Computed values

At the DFT-PBEsol level, MgZn2O3 in No. 8 (Cm chemical order, 44% hetero-pairs) shows a ΔE relative to the Cm ordered structure (50% unlike pairs) of 0.660 meV per atom.
According to DFT-PBEsol, Ga5Al3N8 in No. 8 (Cm chemical order, 58% hetero-pairs) has a ΔE relative to the Cm ordered structure (50% unlike pairs) of -1.809 meV per atom.